1. monoclinic Cr$_2$Te$_4$O$_{11}$ in P2$_1$/c: r2SCAN+U electron density-of-states effective mass 9.8 m_e, conduction band effective density of states N$_c$ at 300 K 7.7e+20 per cm³, energy separation to the next conduction band of the same spin 0.00 eV, effective mass of a hole (m*$_h$) 10 m_e, valence-band density-of-states effective mass 11 m_e, effective density of states in the valence band at 300 K 8.6e+20 per cm³
2. cubic Ti$_4$CdCu$_3$O$_{12}$ in Im$\bar{3}$: r2SCAN electron density-of-states effective mass 5.7 m_e, conduction band effective density of states N$_c$ at 300 K 3.4e+20 per cm³, energy separation to the next conduction band of the same spin 0.04 eV, effective mass of a hole (m*$_h$) 2.8 m_e, valence-band density-of-states effective mass 6.0 m_e, effective density of states in the valence band at 300 K 3.7e+20 per cm³
3. Y2MnO2Se2 in Cmc21: r2SCAN electron density-of-states effective mass 5.6 m_e, conduction band effective density of states N$_c$ at 300 K 3.3e+20 per cm³, energy separation to the next conduction band of the same spin 0.26 eV, effective mass of a hole (m*$_h$) 3.8 m_e, valence-band density-of-states effective mass 5.0 m_e, effective density of states in the valence band at 300 K 2.8e+20 per cm³
4. rhombohedral LiKB$_2$Br$_8$ in R$\bar{3}$: r2SCAN+rVV10 electron density-of-states effective mass 5.4 m_e, conduction band effective density of states N$_c$ at 300 K 3.2e+20 per cm³, energy separation between the two lowest conduction bands 0.00 eV, effective mass of a hole (m*$_h$) 4.7 m_e, valence-band density-of-states effective mass 12 m_e, effective density of states in the valence band at 300 K 1e+21 per cm³
5. monoclinic MoCoKS$_3$ in P2$_1$/m: r2SCAN electron density-of-states effective mass 3.8 m_e, conduction band effective density of states N$_c$ at 300 K 1.9e+20 per cm³, energy separation to the next conduction band of the same spin 0.18 eV, effective mass of a hole (m*$_h$) 2.3 m_e, valence-band density-of-states effective mass 2.4 m_e, effective density of states in the valence band at 300 K 9.5e+19 per cm³
6. triclinic IrSrF$_6$ in P$\bar{1}$: r2SCAN electron density-of-states effective mass 7.5 m_e, conduction band effective density of states N$_c$ at 300 K 5.2e+20 per cm³, energy separation to the next conduction band of the same spin 2.85 eV, absolute energy difference between the majority- and minority-spin conduction band edges 2.60 eV, effective mass of a hole (m*$_h$) 24 m_e, valence-band density-of-states effective mass 19 m_e
7. monoclinic Mg$_2$UO$_{10}$P$_2$ in C2/m: r2SCAN electron density-of-states effective mass 39 m_e, conduction band effective density of states N$_c$ at 300 K 6.2e+21 per cm³, energy separation between the two lowest conduction bands 0.26 eV, effective mass of a hole (m*$_h$) 3.9 m_e, valence-band density-of-states effective mass 8.1 m_e, effective density of states in the valence band at 300 K 5.8e+20 per cm³
8. monoclinic Pb$_2$LiBr$_4$Cl in C2/m: r2SCAN+rVV10 electron density-of-states effective mass 0.37 m_e, conduction band effective density of states N$_c$ at 300 K 5.8e+18 per cm³, energy separation between the two lowest conduction bands 0.94 eV, effective mass of a hole (m*$_h$) 1.2 m_e, valence-band density-of-states effective mass 1.6 m_e, effective density of states in the valence band at 300 K 5.1e+19 per cm³
9. orthorhombic GaCaBa$_2$Te$_5$ in Cmc2$_1$: r2SCAN+rVV10 electron density-of-states effective mass 0.88 m_e, conduction band effective density of states N$_c$ at 300 K 2.1e+19 per cm³, energy separation to the next conduction band of the same spin 0.02 eV, effective mass of a hole (m*$_h$) 1.5 m_e, valence-band density-of-states effective mass 1.7 m_e, effective density of states in the valence band at 300 K 5.5e+19 per cm³
10. monoclinic FeCu$_2$F$_6$ in P2$_1$/c: r2SCAN+U electron density-of-states effective mass 14 m_e, conduction band effective density of states N$_c$ at 300 K 1.4e+21 per cm³, energy separation to the next conduction band of the same spin 0.00 eV, effective mass of a hole (m*$_h$) 11 m_e, valence-band density-of-states effective mass 9.4 m_e, effective density of states in the valence band at 300 K 7.3e+20 per cm³
11. cubic TaCrSr$_2$O$_6$ in Fm$\bar{3}$m: r2SCAN+U electron density-of-states effective mass 1.7 m_e, conduction band effective density of states N$_c$ at 300 K 5.8e+19 per cm³, energy separation to the next conduction band of the same spin 0.44 eV, effective mass of a hole (m*$_h$) 2.5 m_e, valence-band density-of-states effective mass 4.1 m_e, effective density of states in the valence band at 300 K 2.1e+20 per cm³
12. trigonal Ag$_2$NaCsSe$_2$ in P$\bar{3}$m1: r2SCAN+rVV10 electron density-of-states effective mass 0.13 m_e, conduction band effective density of states N$_c$ at 300 K 1.1e+18 per cm³, energy separation between the two lowest conduction bands 0.83 eV, effective mass of a hole (m*$_h$) 0.47 m_e, valence-band density-of-states effective mass 1.2 m_e, effective density of states in the valence band at 300 K 3.2e+19 per cm³
13. monoclinic SrAl$_2$O$_4$ (strontium aluminate) in P2$_1$: r2SCAN electron density-of-states effective mass 0.44 m_e, conduction band effective density of states N$_c$ at 300 K 7.2e+18 per cm³, energy separation between the two lowest conduction bands 1.91 eV, effective mass of a hole (m*$_h$) 6.9 m_e, valence-band density-of-states effective mass 5.7 m_e, effective density of states in the valence band at 300 K 3.4e+20 per cm³
14. C10H28Co2N2O18 in P-1: r2SCAN+U+rVV10 electron density-of-states effective mass 22 m_e, conduction band effective density of states N$_c$ at 300 K 2.6e+21 per cm³, energy separation to the next conduction band of the same spin 0.26 eV, valence-band density-of-states effective mass 24 m_e, effective density of states in the valence band at 300 K 2.9e+21 per cm³, valence-band separation E$_{v1}$ − E$_{v2}$ within the VBM spin channel 0.09 eV
15. CsAg2BrCl2 in P21/m: r2SCAN+rVV10 electron density-of-states effective mass 0.48 m_e, conduction band effective density of states N$_c$ at 300 K 8.4e+18 per cm³, energy separation between the two lowest conduction bands 2.32 eV, effective mass of a hole (m*$_h$) 3.1 m_e, valence-band density-of-states effective mass 5.6 m_e, effective density of states in the valence band at 300 K 3.3e+20 per cm³
16. ZnBeTe2 in P3m1: r2SCAN+rVV10 electron density-of-states effective mass 1.5 m_e, conduction band effective density of states N$_c$ at 300 K 4.8e+19 per cm³, energy separation between the two lowest conduction bands 0.54 eV, effective mass of a hole (m*$_h$) 0.66 m_e, valence-band density-of-states effective mass 1.1 m_e, effective density of states in the valence band at 300 K 2.9e+19 per cm³
17. cubic SnIn$_4$Se$_4$ in Pa$\bar{3}$: r2SCAN+rVV10 electron density-of-states effective mass 0.14 m_e, conduction band effective density of states N$_c$ at 300 K 1.4e+18 per cm³, energy separation between the two lowest conduction bands 0.61 eV, effective mass of a hole (m*$_h$) 1.1 m_e, valence-band density-of-states effective mass 2.4 m_e, effective density of states in the valence band at 300 K 9.1e+19 per cm³
18. tetragonal NbTlLi$_2$S$_4$ in I$\bar{4}$2m: r2SCAN electron density-of-states effective mass 3.2 m_e, conduction band effective density of states N$_c$ at 300 K 1.4e+20 per cm³, energy separation between the two lowest conduction bands 0.30 eV, effective mass of a hole (m*$_h$) 0.71 m_e, valence-band density-of-states effective mass 2.7 m_e, effective density of states in the valence band at 300 K 1.1e+20 per cm³
19. orthorhombic Nb$_2$InF$_{11}$ in Ibam: r2SCAN electron density-of-states effective mass 6.2 m_e, conduction band effective density of states N$_c$ at 300 K 3.9e+20 per cm³, energy separation between the two lowest conduction bands 0.00 eV, effective mass of a hole (m*$_h$) 4.3 m_e, valence-band density-of-states effective mass 4.9 m_e, effective density of states in the valence band at 300 K 2.7e+20 per cm³
20. C8H12N2O3 in P21: r2SCAN+rVV10 electron density-of-states effective mass 1.6 m_e, conduction band effective density of states N$_c$ at 300 K 4.9e+19 per cm³, energy separation between the two lowest conduction bands 0.12 eV, effective mass of a hole (m*$_h$) 4.1 m_e, valence-band density-of-states effective mass 5.7 m_e, effective density of states in the valence band at 300 K 3.4e+20 per cm³
21. C18H6Mg3O12 in R-3: r2SCAN+rVV10 electron density-of-states effective mass 11 m_e, conduction band effective density of states N$_c$ at 300 K 9.7e+20 per cm³, energy separation between the two lowest conduction bands 0.01 eV, effective mass of a hole (m*$_h$) 11 m_e, valence-band density-of-states effective mass 13 m_e, effective density of states in the valence band at 300 K 1.1e+21 per cm³
22. trigonal VInCaCl$_6$ in P312: r2SCAN+U+rVV10 electron density-of-states effective mass 9.6 m_e, conduction band effective density of states N$_c$ at 300 K 7.5e+20 per cm³, energy separation to the next conduction band of the same spin 1.22 eV, absolute energy difference between the majority- and minority-spin conduction band edges 1.20 eV, effective mass of a hole (m*$_h$) 1.1 m_e, valence-band density-of-states effective mass 1.5 m_e
23. Cs2LiEuCl6 in Fm-3m: r2SCAN+rVV10 electron density-of-states effective mass 3.4 m_e, conduction band effective density of states N$_c$ at 300 K 1.6e+20 per cm³, absolute energy difference between the majority- and minority-spin conduction band edges 4.07 eV, effective mass of a hole (m*$_h$) 2.7 m_e, valence-band density-of-states effective mass 5.8 m_e, effective density of states in the valence band at 300 K 3.5e+20 per cm³
24. monoclinic MnCaGe$_2$O$_7$ in C2: r2SCAN+U electron density-of-states effective mass 2.5 m_e, conduction band effective density of states N$_c$ at 300 K 1e+20 per cm³, energy separation to the next conduction band of the same spin 0.55 eV, absolute energy difference between the majority- and minority-spin conduction band edges 1.52 eV, effective mass of a hole (m*$_h$) 5.2 m_e, valence-band density-of-states effective mass 4.9 m_e
25. Na3BiO4 in P2/c: r2SCAN electron density-of-states effective mass 0.42 m_e, conduction band effective density of states N$_c$ at 300 K 6.9e+18 per cm³, energy separation between the two lowest conduction bands 1.66 eV, effective mass of a hole (m*$_h$) 5.5 m_e, valence-band density-of-states effective mass 9.7 m_e, effective density of states in the valence band at 300 K 7.6e+20 per cm³
26. BaAg2GeTeSe3 in P1: r2SCAN+rVV10 electron density-of-states effective mass 0.50 m_e, conduction band effective density of states N$_c$ at 300 K 8.7e+18 per cm³, energy separation between the two lowest conduction bands 1.89 eV, effective mass of a hole (m*$_h$) 0.40 m_e, valence-band density-of-states effective mass 0.44 m_e, effective density of states in the valence band at 300 K 7.3e+18 per cm³
27. triclinic ZnInF$_5$·7H$_2$O in P$\bar{1}$: r2SCAN+rVV10 electron density-of-states effective mass 0.57 m_e, conduction band effective density of states N$_c$ at 300 K 1.1e+19 per cm³, energy separation between the two lowest conduction bands 1.38 eV, effective mass of a hole (m*$_h$) 26 m_e, valence-band density-of-states effective mass 12 m_e, effective density of states in the valence band at 300 K 1e+21 per cm³
28. cubic perovskite rubidium manganese trichloride: r2SCAN+U electron density-of-states effective mass 2.0 m_e, conduction band effective density of states N$_c$ at 300 K 7e+19 per cm³, energy separation to the next conduction band of the same spin 0.19 eV, effective mass of a hole (m*$_h$) 2.5 m_e, valence-band density-of-states effective mass 13 m_e, effective density of states in the valence band at 300 K 1.1e+21 per cm³
29. trigonal Pb$_2$Rb$_2$AsP in P3m1: r2SCAN+rVV10 electron density-of-states effective mass 0.26 m_e, conduction band effective density of states N$_c$ at 300 K 3.3e+18 per cm³, energy separation between the two lowest conduction bands 0.35 eV, effective mass of a hole (m*$_h$) 0.50 m_e, valence-band density-of-states effective mass 1.6 m_e, effective density of states in the valence band at 300 K 5e+19 per cm³
30. monoclinic RuZrLi$_4$O$_6$ in C2: r2SCAN electron density-of-states effective mass 5.3 m_e, conduction band effective density of states N$_c$ at 300 K 3e+20 per cm³, energy separation to the next conduction band of the same spin 0.09 eV, effective mass of a hole (m*$_h$) 6.6 m_e, valence-band density-of-states effective mass 8.3 m_e, effective density of states in the valence band at 300 K 6e+20 per cm³
31. cubic PuBa$_2$LiO$_6$ in Fm$\bar{3}$m: r2SCAN electron density-of-states effective mass 23 m_e, conduction band effective density of states N$_c$ at 300 K 2.8e+21 per cm³, energy separation to the next conduction band of the same spin 0.00 eV, effective mass of a hole (m*$_h$) 5.8 m_e, valence-band density-of-states effective mass 12 m_e, effective density of states in the valence band at 300 K 1e+21 per cm³
32. orthorhombic NpBaRb$_2$O$_5$ in Immm: r2SCAN electron density-of-states effective mass 7.0 m_e, conduction band effective density of states N$_c$ at 300 K 4.6e+20 per cm³, energy separation to the next conduction band of the same spin 0.01 eV, valence-band density-of-states effective mass 26 m_e, effective density of states in the valence band at 300 K 3.4e+21 per cm³, valence-band separation E$_{v1}$ − E$_{v2}$ within the VBM spin channel 0.60 eV